Simulation summary

HSE gives Ni2Al (space group Cmc2_1) (pressure: 2.5 GPa) a lowest optical phonon at the zone centre (negative if imaginary) of 85.83 cm⁻¹. GGA-PBEsol predicts that LaNbO4 (space group I4_1/a) has a lowest optical phonon at the zone centre (negative if imaginary) of 78.87 cm⁻¹, a mean electronic relative permittivity of 4.768, a long-wavelength refractive index (mean over directions) of 2.184 and a birefringence (extraordinary less ordinary index) of -0.050. In experiments on LaNbO4 (fergusonite, C2/c), the refractive index is 2.094 (single crystal, middle principal value). HSE gives Ta3As (space group Pm-3n) (lattice parameters set to V3As values) a lowest optical phonon at the zone centre (negative if imaginary) of 161.5 cm⁻¹. r²SCAN gives K2SeI4 (space group I4/mmm) (sheared by +2.25% between the [001] and [110] axes) a lowest optical phonon at the zone centre (negative if imaginary) of 31.22 cm⁻¹, a mean electronic relative permittivity of 4.077 and a long-wavelength refractive index (mean over directions) of 2.019.